First-principles data

DFT-r2SCAN gives the hydrogen-titanium pair (H(i)–Ti(Ga)) in β-Ga2O3 (on the Ga site with 6 O neighbours at a mean 2.00 Å, net spin 0 μB at charge +2 and 1 μB at charge +1, in a metastable form at charge +1) (remark: the pair isn't bound at some charges; such values missed their lab check) a reorganisation energy λ for q = +2, starting at the q = +1 equilibrium geometry of 0.95 eV, a Huang-Rhys parameter for charge state +2, from the relaxed geometry of charge state +1 of 16, an effective harmonic phonon energy of the q = +2 potential energy curve in the +2/+1 configuration coordinate diagram of 52 meV and an effective harmonic phonon energy of the q = +1 potential energy curve in the +2/+1 configuration coordinate diagram of 47 meV.
DFT-HSE06 predicts that a cobalt dopant on a germanium site (CoGe) in tetragonal GeO2 (net spin 2 μB at charge -1 and 3 μB at charge -2, in a metastable form at charge -1) (remark: a lower electronic state was found; such values missed their lab check) has a reorganisation energy λ for q = -1, starting at the q = -2 equilibrium geometry of 1.08 eV, a Huang-Rhys parameter for charge state -1, from the relaxed geometry of charge state -2 of 15, an effective harmonic phonon energy of the q = -1 potential energy curve in the -1/-2 configuration coordinate diagram of 68 meV, a reorganisation energy λ for q = -2, starting at the q = -1 equilibrium geometry of 1.15 eV, a Huang-Rhys parameter for charge state -2, from the relaxed geometry of charge state -1 of 16 and an effective harmonic phonon energy of the q = -2 potential energy curve in the -1/-2 configuration coordinate diagram of 65 meV.
DFT-r2SCAN predicts that a manganese dopant on an indium site (MnIn) in cubic In2O3 (on the In site with 6 O neighbours at a mean 2.18 Å, net spin 3 μB at charge +1 and 4 μB at charge 0, in a metastable form at charge 0) (remark: one charge would lose its carrier to a band; from an extrapolated curve; such values missed their lab check) has a reorganisation energy λ for q = 0, starting at the q = +1 equilibrium geometry of 1.01 eV and a Huang-Rhys parameter for charge state 0, from the relaxed geometry of charge state +1 of 27.
HISS predicts that a nickel dopant on a magnesium site (NiMg) in rock-salt MgO (net spin 2 μB at charge 0 and 1 μB at charge -1) (remark: such values missed their lab check) has a reorganisation energy λ for q = 0, starting at the q = -1 equilibrium geometry of 1.47 eV, a Huang-Rhys parameter for charge state 0, from the relaxed geometry of charge state -1 of 20, an effective harmonic phonon energy of the q = 0 potential energy curve in the 0/-1 configuration coordinate diagram of 68 meV, a reorganisation energy λ for q = -1, starting at the q = 0 equilibrium geometry of 1.50 eV, a Huang-Rhys parameter for charge state -1, from the relaxed geometry of charge state 0 of 21 and an effective harmonic phonon energy of the q = -1 potential energy curve in the 0/-1 configuration coordinate diagram of 68 meV.
HISS predicts that interstitial W in monoclinic HfO2 [P21/c] (net spin 1 μB at charge +5 and 0 μB at charge +4) (remark: the spin is unsure; an unsure charge correction; such values missed their lab check) has a reorganisation energy λ for q = +5, starting at the q = +4 equilibrium geometry of 0.90 eV, a Huang-Rhys parameter for charge state +5, from the relaxed geometry of charge state +4 of 20, an effective harmonic phonon energy of the q = +5 potential energy curve in the +5/+4 configuration coordinate diagram of 37 meV, a reorganisation energy λ for q = +4, starting at the q = +5 equilibrium geometry of 0.91 eV, a Huang-Rhys parameter for charge state +4, from the relaxed geometry of charge state +5 of 20 and an effective harmonic phonon energy of the q = +4 potential energy curve in the +5/+4 configuration coordinate diagram of 38 meV.
DFT-r2SCAN gives the aluminum-aluminum pair (AlSi–AlSi) in 4H-SiC (on the hexagonal site of Si and the hexagonal site of Si, net spin 1 μB at charge -1 and 0 μB at charge -2) (remark: the pair isn't bound at some charges; such values missed their lab check) a reorganisation energy λ for q = -1, starting at the q = -2 equilibrium geometry of 0.17 eV, a Huang-Rhys parameter for charge state -1, from the relaxed geometry of charge state -2 of 2.3, an effective harmonic phonon energy of the q = -1 potential energy curve in the -1/-2 configuration coordinate diagram of 53 meV, a reorganisation energy λ for q = -2, starting at the q = -1 equilibrium geometry of 0.23 eV, a Huang-Rhys parameter for charge state -2, from the relaxed geometry of charge state -1 of 2.8 and an effective harmonic phonon energy of the q = -2 potential energy curve in the -1/-2 configuration coordinate diagram of 66 meV.
DFT-HSE06 gives Pt on Al's site in wurtzite AlN [P63mc] (net spin 3 μB at charge 0 and 2 μB at charge -1) (remark: such values missed their lab check) a reorganisation energy λ for q = 0, starting at the q = -1 equilibrium geometry of 0.62 eV, a Huang-Rhys parameter for charge state 0, from the relaxed geometry of charge state -1 of 17, an effective harmonic phonon energy of the q = 0 potential energy curve in the 0/-1 configuration coordinate diagram of 28 meV, a reorganisation energy λ for q = -1, starting at the q = 0 equilibrium geometry of 0.61 eV, a Huang-Rhys parameter for charge state -1, from the relaxed geometry of charge state 0 of 16 and an effective harmonic phonon energy of the q = -1 potential energy curve in the 0/-1 configuration coordinate diagram of 28 meV.
DFT-r2SCAN gives the vacancy-manganese pair (VN–MnGa) in alpha-GaN (net spin 4 μB at charge +3 and 3 μB at charge +2) (remark: the spin is unsure; one charge would lose its carrier to a band; from an extrapolated curve; such values missed their lab check) a reorganisation energy λ for q = +3, starting at the q = +2 equilibrium geometry of 0.67 eV and a Huang-Rhys parameter for charge state +3, from the relaxed geometry of charge state +2 of 31.